Task: estimate the r²SCAN result for V3Ni7 (space group C2/m).
Answer: theoretical density 8.42 g/cc, signed distance to the hull of all other phases (positive above) 58 meV/atom, crystal binding energy relative to isolated atoms 4.83 eV per atom and density of states at the Fermi energy 0.64 per eV per atom

Task: estimate the r²SCAN+rVV10 result for AlGeTe$_{3}$ (space group R$\bar{3}$) (temperature: 300).
Answer: lattice thermal conductivity along the most conductive direction at room temperature (r2SCAN) 5.17 W/(m K), isotropic average of the lattice thermal conductivity tensor at room temperature without isotopic disorder (phonon Boltzmann equation, r2SCAN meta-GGA) 3.91 W/(m K), 4-phonon to total scattering rate ratio for heat-carrying modes (phonon BTE, r2SCAN, 300 K) 5.3 %, cutoff MFP giving half of the total lattice thermal conductivity at room temperature by the BTE with the r2SCAN meta-GGA 46.1 nm, κ$_{lat}$ along the a axis at room temperature from the phonon Boltzmann equation in r2SCAN 5.17 W/(m K) and lattice thermal cond. κ$_{latt}$ ∥ b (T = 300 K, r2SCAN, Boltzmann eq.) 5.17 W/(m K)